Compound & Space group & System & Method & Remark & Peak τ-scaled power factor σS²/τ at 300 K [×10¹⁰ W/(m K² s)] & Peak τ-scaled power factor σS²/τ at 600 K [×10¹⁰ W/(m K² s)] & Peak τ-scaled power factor σS²/τ at 900 K [×10¹⁰ W/(m K² s)] \\
\hline
CaMg2Ga2N4 & Cm & holes & HSE06+SOC & - & 29 & 53 & 68 \\
Bi4Nb2O11 & P-1 & holes & HSE06+SOC & The holes are so heavy that they may hop rather than move in bands, which the calculation assumes & 7.9 & 9.7 & 10 \\
Ge2Sb2Te5 (GST225) & Cm, No. 8 & electrons & HSE06+SOC & - & 10 & 29 & 44 \\
MgCdTe2 & P-4m2 & electrons & r2SCAN+SOC & - & 2.1 & 8.3 & 19 \\